Al4 Mn2 Sc1 (space group I4/mmm), at the lattice parameters of ScMn2Ga4 by HISS → density of states within about 0.2 eV of the Fermi level 0.376 states/eV per atom, spin polarisation near the Fermi level -18.07 %, largest spin moment on one atom 4.083 μB
Al3 Au1 Ti4 (space group P4/mmm), at the lattice parameters of Ti4AuIn3 by rev-vdW-DF2 → density of states within about 0.2 eV of the Fermi level 1.069 states/eV per atom
Ta2Se (space group P4/nmm) by rVV10 → density of states within about 0.2 eV of the Fermi level 0.718 states/eV per atom
4H-Ag (space group P63/mmc), -2% uniaxial strain along [0001] by DFT (PBEsol) → density of states within about 0.2 eV of the Fermi level 0.271 states/eV per atom, mean Fermi velocity 13.60 10⁵ m/s
Co2PtGeSi2 (space group P4/mmm) by DFT (r2SCAN) → density of states within about 0.2 eV of the Fermi level 0.604 states/eV per atom
Mo7Ru (space group Im-3m) by DFT (LDA) → density of states within about 0.2 eV of the Fermi level 1.013 states/eV per atom
Fe1 Mn1 (space group R-3m) by DFT (LDA) (remark: not the ground state; doubtful) → density of states within about 0.2 eV of the Fermi level 1.675 states/eV per atom, mean Fermi velocity 3.097 10⁵ m/s
Ge1 Pd2 (space group P6_3/mmc), at the lattice parameters of Pd2Sn by r2SCAN-L → density of states within about 0.2 eV of the Fermi level 0.659 states/eV per atom